Computed values

Task: estimate the DSH result for AgCNS (space group R3m) (+1.5% uniaxial strain along [1-100], other dimensions held).
Answer: theoretical minimum vertical band gap 5.299 eV

Task: estimate the PBEsol result for MgCd3As8 (space group C222).
Answer: volume 24 Å³/atom